Computed values

## zinc-blende boron nitride, C–Mg complex (C_B–Mg_B), charge +1, spin 1/2, about Cs symmetry, nucleus: N with 4 B at 1.55 to 1.57 Å, 2.33 Å from the atom with the most spin
HSE06 results
a_iso(¹⁴N): 5.29 MHz
axial part b of the ¹⁴N hyperfine interaction (A∥ = a_iso + 2b): 4.53 MHz
¹⁴N nuclear quadrupole coupling constant: 0.59 MHz
electric field gradient asymmetry parameter: 0.15
Voronoi spin population of the atom: 0.070 electrons
PAW-sphere s spin population of the atom: 0.003 electrons

## wurtzite aluminum nitride [P63mc, No. 186], Hf–Y complex (Hf_Al–Y_Al), charge -1, spin 1, about Cs symmetry, nucleus: N with 2 Al at 1.80 Å, 1 Hf at 2.12 Å and 1 Y at 2.20 Å, 2.12 Å from the atom with the most spin
PBEsol on HSE06 geometries results
a_iso(¹⁴N): -0.78 MHz
axial part b of the ¹⁴N hyperfine interaction (A∥ = a_iso + 2b): -0.81 MHz
¹⁴N nuclear quadrupole coupling constant: -0.90 MHz
Voronoi spin population of the atom: 0.116 electrons